Computed values

compound & space group & case & theory & result & expt. \\
\hline
GeSi$_{4}$C$_{5}$ & P3m1, No. 156 & Sb substitutional on Ge (SbGe), 1 in 4 & PBE & lattice parameter along the a axis 3.150 Å; c-axis lattice parameter 12.88 Å; average nearest-neighbor distance at the 4-coordinate dopant site 2.069 Å; relative change in mean atomic volume 1.468 % & - \\
In2SeS & P63mc & N substituting for S, 1 in 8 & r²SCAN+D3(BJ) & lattice parameter along the a axis 3.926 Å; c-axis lattice parameter 16.51 Å; average nearest-neighbor distance at the 3-coordinate dopant site 2.166 Å; relative change in mean atomic volume -2.170 % & - \\
Li$_{4}$AgCl$_{5}$ & I4/mmm, No. 139 & - & PBE & lattice parameter along the a axis 3.748 Å; c-axis lattice parameter 26.59 Å; density ρ 2.782 g/cm3; avg. NN distance r$_{NN}$ 2.539 Å; closest atom–atom distance 2.511 Å & - \\
K$_{2}$AlF$_{5}$ & P4/mmm, No. 123 & - & PBEsol & lattice parameter along the a axis 5.898 Å; c-axis lattice parameter 3.714 Å & a = 5.97, c = 3.7 Å (K2AlF5-1, Cs2MnF5 type, approximate, rounded value) \\